Calculated properties

With HSE, we obtain for the (1 0 0) surface of Ni2 Sn1 Ti2 in P4$_2$/mnm (10.1-Å-thick slab) (remark: doubtful: it includes the strain energy of another functional's geometry) a surface energy of 2.1 J/m².

Calculations on a neutral vacant aluminum site in Al2 Au1 Zr1 in P4/mmm (32-atom simulation cell, with respect to the elemental phases) with r2SCAN+D3(BJ)+SOC yield a formation energy of 2.2 eV.

With HSE, we obtain for Al2 As1 Ga4 P3 Sb2 in R3 a calculated band gap of 1.1 eV.

With HSE, we obtain for zinc-site gallium in La3 O6 Zn1 in Cmc2$_1$ (1 of 4 replaced) a substitution energy of -3.9 eV.

With GGA-PBEsol, we obtain for Zr6Mn7 in R-3m a density of states within about 0.4 eV of the Fermi level of 1.238 states/eV per atom, a shear modulus (Hill average) of 28.97 GPa, a Young's modulus (Hill average) of 82.33 GPa, an elastic constant C11 of 218.3 GPa, an elastic constant C12 of 186.5 GPa and an elastic constant C13 of 126.1 GPa.

Calculations on the (1 1 0) surface of Au1 La2 O1 P2 in C2/m (11.9-Å-thick slab) with r²SCAN yield an electron affinity of 2.4 eV.

With GGA-PBEsol, we obtain for the (11$\bar{2}$0) surface of Al2 C1 in P6$_3$/mmc (9.3-Å-thick slab) a work function of 4.2 eV.

With r²SCAN, we obtain for tin-site bismuth in Ca3 Ga3 Pt1 Sn2 in P31m (1 of 6 replaced) a density of states within about 0.4 eV of the Fermi level of 0.288 states/eV per atom.

With r2SCAN+rVV10, we obtain for Ag1 Co6 Cu4 Ni1 in Cm (remark: doubtful: it includes the strain energy of another functional's geometry) a formation energy of 0.2 eV per atom.

Calculations on S substituting for Se (site 4 of 5) in In2Se5 in P1 (1 in 20) with HSE06+D3(BJ) yield a calculated widest gap near the Fermi level of 1.933 eV and a calculated gap between filled and empty levels of 1.933 eV.

With HSE, we obtain for the (1 0 0) surface of Al6 Au2 Pd1 in Immm (4.2-Å-thick slab) a calculated band gap of 0.0 eV.

With PET-OMat-S (machine-learned potential), we obtain for Nb6Cr2Sn in Imm2 a volume of 17 Å³ per atom.

Calculations on Cu2 Mo1 Ti3 in P4/mmm with r2SCAN+SOC yield a volume of 15 Å³ per atom.

Calculations on Al2 Ga3 P4 Sb1 in Imm2 with r2SCAN+rVV10 yield a mean electron effective mass of 0.23 electron masses.

Calculations on a two-dimensional crystal of Pt1 Se4 Te1 in C2/m (number of layers: 1) with LDA yield a cleavage energy of 0.4 J/m².

With r²SCAN, we obtain for a neutral Co-on-Se antisite in shandite Co3Sn2Se2 in R-3m (28-atom cell, from the pure elements) a formation energy of 2.6 eV.

With GGA-PBEsol, we obtain for Fe substituting for Mn in a sheet of Mn2CoO6 (16.7% Fe) (remark: not the ground state) a height between the outermost atoms of 1.925 Å, a mean distance from the doped site to its 6 nearest neighbours of 1.859 Å and a change in area per atom of -0.123 %.

Calculations on a neutral Br vacancy (next to 3 V) in a sheet of V2CdBr6 (27-atom cell) with r2SCAN+rVV10 (remark: not the ground state) yield an electron affinity of 3.4 eV.

Calculations on strontium-site barium in double perovskite strontium aluminum tantalate in Fm$\bar{3}$m (1 of 8 replaced) with r²SCAN yield a lattice constant a of 7.811 Å, a mean distance from the doped site to its 12 nearest neighbours of 2.795 Å and a change in volume per atom of 0.927 %.

As measured, undoped Sc2S3 (Fddd) has a band gap of 2.8 eV. Calculations on a neutral oxygen interstitial in discandium trisulfide in C2/c (30-atom simulation cell) with WC yield a calculated widest gap near the Fermi level of 1.082 eV and a calculated gap between filled and empty levels of 1.082 eV.

With HSEsol, we obtain for Ba2 Mg3 O6 Sr1 in C2 a calculated band gap of 4.7 eV.

Calculations on lutetium-site tantalum in C-type lutetium disilicate (1 of 6 replaced) with rev-vdW-DF2 yield a net spin moment of the cell of 1.999 μB and a largest spin moment on one atom of 1.327 μB.

Calculations on yttrium-site vanadium in yttrium tetraboride in P4/mbm (1 of 8 replaced) with HSEsol yield a density of states within about 0.4 eV of the Fermi level of 0.115 states/eV per atom, a spin polarisation near the Fermi level of 16.01 %, a net spin moment of the cell of 1.945 μB and a largest spin moment on one atom of 2.306 μB.

Calculations on a (100) slab of B2 Fe4 Nb1 (thickness t ≈ 8 Å (ordered-cell indices), Co substitution at the outermost Fe sites) with HSE yield a calculated band gap of 0.0 eV.

Calculations on the (001) surface of Ba2InO4 in I4/mmm (13.1 Å film) with r²SCAN yield a work function of 4.2 eV.

With r2SCAN+rVV10, we obtain for neutral antisite germanium on the selenium sublattice (site 2 of 7) in Ge7 Se7 Sn1 Te1 in Pm (32-atom simulation cell, with respect to the elemental phases) a formation energy of 2.2 eV.

With GGA-PBEsol, we obtain for Cr2 Fe1 O8 Sr1 in P$\bar{3}$m1 a density of states within about 0.4 eV of the Fermi level of 0.265 states/eV per atom, a spin polarisation near the Fermi level of -97.43 % and a largest spin moment on one atom of 3.418 μB.

With HSE, we obtain for the (110) surface of Hf3Zr2N4 in C2/m (6.0 Å film) a density of states within about 0.2 eV of the Fermi level of 0.364 states/eV per atom.

Calculations on Al1 Ge1 Se1 in C2/m with PET-OMat-S+D3(BJ) (machine-learned potential) yield a volume of 24 Å³ per atom.

Calculations on a two-dimensional crystal of Ba1 S1 Se1 in Cmcm (number of layers: 1) with HSE06+D3 yield a calculated smallest direct gap of 2.506 eV.

Calculations on Ca3 Cu7 Mg1 Zn1 in R3m with HSE yield a calculated band gap of 0.0 eV.

Calculations on As1 C1 Ti2 in P6$_3$/mmc with GGA-PBEsol yield a density of states within about 0.4 eV of the Fermi level of 0.535 states/eV per atom, a shear modulus (Hill average) of 86.78 GPa, a Young's modulus (Hill average) of 224.6 GPa, an elastic constant C11 of 246.6 GPa, an elastic constant C12 of 150.9 GPa and an elastic constant C13 of 133.5 GPa.